Calculated properties

rev-vdW-DF2 gives the elementary step *IrCl → *Ir + *Cl on Ir(111) an Ir–Cl distance in the transition state, breaking bond of 3.48 Å, a transition-state imaginary-mode wavenumber with immobile slab atoms, sign dropped of 79 cm-1, a net charge on the adsorbate at the saddle point (Bader partitioning) of -0.41 e and a ΔE_ZPE‡ for the forward reaction of -0.01 eV.